DFT results

Crystal, Symmetry, Method, Cell parameter a [Å], Lattice parameter b [Å], Cell length c [Å]
RbHgCrF6, Imma, PBE+U, 7.597, 7.603, 10.56